First-principles data

[OFR2] Nb2WMoS8 [Pm], Sb substituting for Nb (site 1 of 2), 1 in 4: density of states within about 0.4 eV of the Fermi level = 0.370 states/eV per atom
[DFT-r2SCAN] 6R-TaSe2, Hf_Ta (site 2 of 2), dopant: Hf, 25%: density of states within about 0.4 eV of the Fermi level = 0.489 states/eV per atom
[optB88-vdW] TaNi7 [P-6m2]: density of states within about 0.4 eV of the Fermi level = 1.407 states/eV per atom
[BLYP] MoSi5C6 [P3m1], V_Si^{×} (site 4 of 5), 48-atom supercell: density of states within about 0.4 eV of the Fermi level = 0.227 states/eV per atom
[HSE06+D3(BJ)] ZrNbSn2S8 [Pm], In_Sn (site 2 of 2), 1/8 substitution: density of states within about 0.4 eV of the Fermi level = 0.155 states/eV per atom
[BEEF-vdW] Mg3ScZn8 [P3m1], Sc_Zn^{×} (site 4 of 4), 36-atom supercell: density of states within about 0.4 eV of the Fermi level = 0.399 states/eV per atom
[DFT (LDA)] Mg5Rh6Cu [C2/m], Au_Rh (next to 2 Cu, 6 Mg and 6 Rh), 1/12 substitution: density of states within about 0.4 eV of the Fermi level = 0.808 states/eV per atom
[DFT-PBEsol] TaNi6In [P4/mmm], Co_Ni (next to 2 In, 8 Ni and 2 Ta), 1/24 substitution: density of states within about 0.4 eV of the Fermi level = 0.635 states/eV per atom